Computed values

r²SCAN run on Heusler FeCo2Ge (Fm-3m), -3% biaxial strain in the (110) plane finished: largest atomic spin magnetic moment = 3.081 μB, E(ε) − E(0) = 29.79 meV atom⁻¹, ⟨σ∥⟩ (tension positive) = -14.64 GPa
AM05 run on MgLa3O (Pm-3m, No. 221), at 2 GPa finished: electronic density of states near the Fermi level (within about 0.2 eV) = 0.755 states/eV per atom